r2SCAN+rVV10//rev-vdW-DF2 run on MoCl/Mo3Si(110) (Si-terminated, Si precoverage 5.9 nm⁻²), 1.35 nm² cell (remark: the same calculation in rev-vdW-DF2 missed its lab check on clean surfaces) finished: formation energy relative to Mo(s), HCl(g) and H2(g) = -0.58 eV, ΔΔE_ads vs. clean surface (positive = weaker binding) = 0.23 eV
transition-state theory on HSE06-D3(BJ)//r2SCAN+rVV10 with a ωB97M-V cluster correction run on H-terminated 4H-SiC(0001) (one H per surface Si atom), etch step (*C)3Si• + BCl3(g) → (*C)3SiCl + BCl2(g) (the dangling bond taking Cl from BCl3), 0.98 nm² cell (remark: r2SCAN+rVV10 missed its lab check on barriers; on the hexagonally stacked one of this polytype's two terraces; semilocal DFT tends to lower or remove radicals' barriers) finished: log base 10 of the number of barrier crossings per second per open site from the gas at 25 °C and 1 Torr = -4.6, log base 10 of the number of barrier crossings per second per open site from the gas at 250 °C and 1 Torr = -1.7, log base 10 of the number of barrier crossings per second per open site from the gas at 600 °C and 1 Torr = 0.0, log base 10 of the per-second reaction rate constant of the adsorbed species at 25 °C = 0.6, log base 10 of the per-second reaction rate constant of the adsorbed species at 250 °C = 5.6, log base 10 of the per-second reaction rate constant of the adsorbed species at 600 °C = 8.3
r2SCAN on r2SCAN+rVV10 geometries run on bare β-Ga2O3 (010) surface, surface Ga atom (bonded to 3 O, and to N of the adsorbate; level with the adsorbate-free surface's top heavy atom) beside intact adsorbed SiMe3(NMe2), coverage 0.73 per nm² (remark: the surface is metastable, as it has a lower form) finished: Bader charge on Ga in the ground state = 1.83 e, final-state Bader charge of Ga, including the core-hole charge = 2.19 e
r2SCAN+rVV10 run on bare a-InGaZnO4, loss peak (mostly the symmetric C-H stretch of CH3 bonded to Al; the higher in wavenumber of 2 such) in the infrared difference spectrum (after less before, reacting groups only, field normal to the surface, 20 cm-1 line width) of the step AlMe2* → AlMe* + Me* (earlier: AlMe3 monomer dissociates at its bond to Me), 1.2 nm² cell (remark: not checked against measurements; one small patch, and a learned potential made the glass; the product may have lower forms) finished: magnitude of the negative IR difference peak per cell, as the intensity of one line of equal height = 2.7 km/mol
optB88-vdW//rev-vdW-DF2 run on Cl loss from adsorbed Al(CH3)2Cl to give Al(CH3)2* and Cl* on the Al/Sc termination of Al3Sc(111) after preadsorption of 4.3 N(CH3)2/nm², 1.16 nm² cell (remark: the same calculation in rev-vdW-DF2 missed its lab check on clean surfaces' barriers; the barrier may be far too high, as the path may not begin at the reactant's lowest pose; the surface itself rearranges; the layer rearranges into a higher form than its reference, and a lower one may exist; a lower path, on which other bonds change too, may exist; any barrier to entering the layer is left out) finished: transition-state energy referenced to the vapour-phase reactant = -0.03 eV
r2SCAN+rVV10//rev-vdW-DF2 run on reaction Rh(acac)(cod)* → Rh(CH3C(O)CHC(CH2)O)(cod)* + H* on Rh(211) precovered with 7.9 O per nm², 1.78 nm² cell, acac: acetylacetonate, cod: 1,5-cyclooctadiene (remark: the same calculation in rev-vdW-DF2 missed its lab check on clean surfaces' barriers; the slab's lower magnetic state isn't used) finished: transition-state energy referenced to the vapour-phase reactant = -0.62 eV
r2SCAN on HSE06 geometries run on cubic yttrium oxide [Ia-3, No. 206], O-site F complexed with O-site F (FO–FO), charge +1, spin 1/2, about C1 symmetry, nucleus: Y with 5 O at 2.21 to 2.35 Å and 1 F at 2.49 Å, 4.07 Å from the atom with the most spin, mean of 2 alike (remark: this charge is never the stable one) finished: spin density integrated over the atom's Voronoi cell = 0.129 electrons
LAK + Landauer transport run on H at the Σ3 (112)[1-10] symmetric tilt grain boundary in fcc Al, interstitial, 2.56 solute atoms per nm² (remark: the same calculation in r2SCAN missed its lab check on pure metals' clean boundaries; may not be converged) finished: excess specific resistance relative to the clean boundary = 0.061 fΩ m², Sharvin-corrected specific resistance = 0.412 fΩ m², electron reflection coefficient R (mean) = 36.4 %, area-normalized Landauer conductance = 0.8821 ×10¹⁵ S/m²
r2SCAN-D4/SMD//B3LYP-D4 with 12 explicit outer waters run on anation of [Mn(H2O)6]³⁺ by NO3⁻ in aqueous medium to yield [Mn(NO3)(H2O)5]²⁺ and H2O, ligand, in any protonation state: nitrate (remark: the same calculation in ωB97M-V/SMD missed its lab check; the method's mean absolute error on like measurements is 2.9 log units) finished: decadic logarithm of the complexation constant at 25 °C = 0.1
DFT-PBEsol run on polar orthorhombic (Pca21) Hf0.5Zr0.5O2, clamped to the polar phase's (101) plane at -2% biaxial strain, in its own lowest orientation, one quasi-random Hf16Zr16O64 cell (remark: not checked against measurements) finished: total energy relative to the ferroelectric orthorhombic (Pca2_1) film = 0.0 meV per formula unit
hybrid DFT (HSE06) run on h-boron nitride [P6_3/mmc, No. 194], B-site Al complexed with antisite N on the B sublattice (AlB–NB), at the measured lattice, charge -1, spin 1/2, about C1 symmetry, nucleus: N with 3 B at 1.43 to 1.48 Å, 1.48 Å from the atom with the most spin, the higher in isotropic coupling's size of 2 such (remark: this charge is never the stable one; a lower, rearranged state exists) finished: ¹⁴N principal hyperfine coupling constant (smallest in magnitude) = 7.80 MHz, nitrogen-14 hyperfine interaction tensor eigenvalue with the middle absolute value = 8.07 MHz, largest-magnitude principal value of the ¹⁴N hyperfine tensor = 14.6 MHz, core-polarization contribution to the ¹⁴N isotropic hyperfine coupling constant = -1.70 MHz
LAK on r2SCAN geometries run on a-InZnO (In:Zn = 1:5), Zn atom (bonded to 4 O; 3.94 Å from the defect) at an O vacancy (charge +2; the missing O was bonded to 4 Zn; nearest metals Zn at 1.9 Å, Zn at 1.9 Å, Zn at 2.1 Å, Zn at 2.3 Å and Zn at 3.4 Å) (remark: such values missed their lab check; a learned potential made the glass; includes a lasting rearrangement of the glass) finished: nuclear quadrupole coupling constant C_Q of ⁶⁷Zn = 25.4 MHz
PBEsol on r2SCAN geometries run on ScAl [Pm-3m], Os migration by the vacancy mechanism, starting from Os on Sc's site and a vacancy of Sc, whose lowest pair has Os moved to Al's site (remark: not checked against measurements; the host rearranges differently round the pair and the lone vacancy) finished: impurity–vacancy binding energy (positive if attractive) = 0.69 eV
r2SCAN+rVV10 run on adsorbed Ag monomer on Au(111) stretched biaxially by 1.5% (remark: this method missed its lab check on metal adatoms) finished: energy change on adsorbing an isolated atom on the surface (negative if bound) = -2.616 eV
r2SCAN with HSE06 band edges run on ferroelectric lithium niobate, Li-site Mn (MnLi), with the pure elements as reservoirs (remark: not checked against measurements) finished: formation energy (E_F = E_g/2) = -0.75 eV, favoured charge state with the Fermi energy at the middle of the band gap = 3 e
hybrid DFT (HSE06) run on interstitial O near the interface of SiO2 on Si0.75Ge0.25(110) strained to Si, 0.3 Å into the amorphous SiO2 from interface 1, bonded to 2 Si at charge 0, Fermi level at the VBM of Si0.75Ge0.25, against O2 molecules (remark: one site in one model; the defect moves or rebonds away from this site; not checked against measurements) finished: defect formation energy in charge state 0 = -3.33 eV